At the r2SCAN level, the (10-1) surface of Na7SrAl8O15N (P1) shows a surface energy of 1.38 J/m2.

At the r2SCAN level, Zr2NaN3 (Immm) shows a binding energy of a hydrogen-like donor of 1.0 meV, an orbital radius of a hydrogen-like donor of 86.0 Å and a static permittivity that screens a point charge of 81.5.